Computed values

r2SCAN+rVV10 gives CsLa2CuSe4 (#63) a net magnetization of 0.0 μB per atom.
a learned potential, at 300 K with vibrations, on a structure that the potential relaxed and DFT didn't predicts that DyMg4CuAg4 (#99) has a vibrationally corrected equilibrium volume at 300 K (machine learning interatomic potential) of 18.65 Å^3/atom.
DFT (r2SCAN) predicts that Pd4BiAs3 (#44) has a net magnetization of 0.0 μB per atom.
r2SCAN+rVV10 predicts that PbI2 (#62) has an average electron effective mass of 0.47 m0.
r2SCAN+rVV10 predicts that In4Te7Cl2 (#10) has a volume of 34 Å^3/atom.
r2SCAN+rVV10 gives Cd2NbS2 (#160) an E_form of -0.8 eV per atom.
DFT (r2SCAN) predicts that Sr3W2O9 (#15) (remark: without LO-TO splitting) has a highest Γ-point phonon frequency of 895 cm^-1.
hybrid DFT (HSE06) predicts that LiAl(TeO3)2 (P3m1) has a computed band gap of 5.6 eV.
DFT (r2SCAN) gives TiZnAl2 (#123) a volume of 15 Å^3/atom.
r2SCAN+rVV10 gives K2OsO2(OH)4 (I4/mmm) a crystal density of 4.57 g/cm3, an energy above the lowest-energy combination of other phases of 240 meV/atom and a cohesive energy of 3.96 eV per atom.
rev-vdW-DF2 gives Hf4SbTe3 (P-6m2) a net magnetization of 0.0 μB per atom.
hybrid DFT (HSE06) gives PtGeTe (#29) a computed band gap of 0.3 eV.
r2SCAN+rVV10 gives ordered In0.5Ga0.5Se (#160) a volume of 27 Å^3/atom.
PBEsol, quasi-harmonic to first order gives IrGa2 (#63) a PBEsol mean coefficient of linear thermal expansion (CLTE) between 300 and 1000 K of 10.6 ppm/°C, an average linear thermal expansion coefficient at 300 K (PBEsol) of 10.2 ppm/°C, a mode-averaged Grüneisen parameter at 300 K calculated with the PBEsol functional of 2.07 and a PBEsol thermal pressure coefficient at 300 K of 5.36 MPa/K.
DFT (r2SCAN) gives MoTeO6 (#7) an E_form of -1.5 eV per atom.
r2SCAN+rVV10 gives BiPoBr (#164) a crystal density of 7.60 g/cm3, an energy above the lowest-energy combination of other phases of 24 meV/atom and a cohesive energy of 2.63 eV per atom.